{"compound": "PdGaSn", "space_group": "F-43m", "method": "HSE03", "calculated band gap [eV]": 0.0}
{"compound": "BaMgAsH", "space_group": "P3m1", "method": "mBEEF", "volume [Å³ per atom]": 23}
{"compound": "NaAuH2", "space_group": "R-3m", "method": "PBEsol+D3", "electron effective mass [electron masses]": 0.20}
{"compound": "AgCuO2", "space_group": "Pmmm", "method": "DFT (LDA)", "remark": "doubtful: it includes the strain energy of another functional's geometry", "formation energy [eV per atom]": -0.6}
{"compound": "MgLaCuP2", "space_group": "P3m1", "method": "DFT-PBEsol", "remark": "without LO-TO splitting", "highest zone-center phonon [cm⁻¹]": 376}
{"compound": "Sc2Se2Te", "space_group": "Immm", "system": "at 2 GPa", "method": "PBEsol+SOC", "calculated smallest direct gap [eV]": 0.936}
{"compound": "cubic RbBH4", "space_group": "F-43m", "method": "TASK", "calculated smallest direct gap [eV]": 8.693}
{"compound": "Hf2Ti3NbN6", "space_group": "P-6m2", "method": "DFT-r2SCAN", "resistivity from phonons at 300 K (in the basal plane) [μΩ cm]": 79.15, "resistivity from phonons at 300 K (along c) [μΩ cm]": 33.09, "electron-phonon coupling constant λ": 0.589, "electrons' mean free path at 300 K [nm]": 3.920}
{"compound": "PtAuZn", "space_group": "I4mm", "method": "r2SCAN-L", "volume [Å³ per atom]": 16}
{"compound": "Cs2Mg2SbBi", "space_group": "P4mm", "method": "DFT-r2SCAN", "hole mass (harmonic mean over directions) [m_e]": 0.495}
{"compound": "SrZn2F6", "space_group": "C2/m", "method": "DFT-r2SCAN", "mean electronic relative permittivity": 2.150, "long-wavelength refractive index (mean over directions)": 1.466}
{"compound": "MgFeF6", "space_group": "R-3", "method": "PBEsol+SOC", "calculated band gap [eV]": 0.0}
{"compound": "TiRh7", "space_group": "Fm-3m", "system": "+3% biaxial strain in the (001) plane", "method": "GFN1-xTB (tight binding)", "energy relative to the unstrained cell [meV/atom]": 21.99, "mean in-plane stress, positive in tension [GPa]": 7.437}
{"compound": "K2PdF6", "space_group": "P-3m1", "method": "HLE16", "calculated smallest direct gap [eV]": 2.045}
{"compound": "BaLu3", "space_group": "P4/mmm", "method": "BEEF-vdW", "elastic Debye temperature [K]": 135.3}
{"compound": "ordered Mg0.75Zn0.25Te", "space_group": "I-42m", "method": "DFT-PBEsol", "formation energy [eV per atom]": -0.7}
{"compound": "SrCaNCl", "space_group": "P-3m1", "method": "DFT-r2SCAN", "lowest optical phonon at the zone centre (negative if imaginary) [cm⁻¹]": 53.43, "mean electronic relative permittivity": 4.286, "long-wavelength refractive index (mean over directions)": 2.070, "birefringence (extraordinary less ordinary index)": -0.089}
{"compound": "LuMoO4Cl", "space_group": "P-1", "system": "-1% biaxial strain in the (001) plane", "method": "PET-OMat-S (machine-learned potential)", "volume [Å³ per atom]": 17}
{"compound": "InAlO3", "space_group": "R3c", "method": "MVS", "calculated smallest direct gap [eV]": 3.553}
{"compound": "ordered Sr0.5Ca1.5Mg3Ga", "space_group": "R3m", "method": "DFT-r2SCAN", "density of states within about 0.4 eV of the Fermi level [states/eV per atom]": 0.580, "highest zone-centre vibration of the computed cell [cm⁻¹]": 303.2, "energy of mixing from Ca2Mg3Ga and Sr2Mg3Ga in the R-3m structure [meV/atom]": 3.189}
{"compound": "VW2NbSi8", "space_group": "P4/mmm", "method": "DFT-PBEsol", "calculated band gap [eV]": 0.0}
{"compound": "AlZn3GaSe6", "space_group": "R3m", "system": "on the lattice of ScZn3GaSe6", "method": "BEEF-vdW", "calculated band gap [eV]": 0.0}
{"compound": "BaMgSF2", "space_group": "P4mm", "method": "DFT-PBEsol", "calculated smallest direct gap [eV]": 3.133}
{"compound": "AuAlSSe", "space_group": "Pm", "method": "r2SCAN+D3(BJ)", "formation energy [eV per atom]": -0.5}